At the RPBE level, Re diffusion along the coincident-site Rh(111)/Al2O3(0001) heterointerface (Al-terminated α-Al2O3) (domain-matched at 3:1 surface unit cells, 30° twist, Al2O3 carrying strains of -2.2% and -2.2%) (remark: the same calculation in r2SCAN missed its lab check; an idealized interface; the cell's two interfaces act on each other across the thin layer) shows a migration energy of the Re–vacancy pair on Rh sites along [-101] of 2.93 eV and a migration energy of the Re–vacancy pair on Rh sites along [1-21] of 2.93 eV.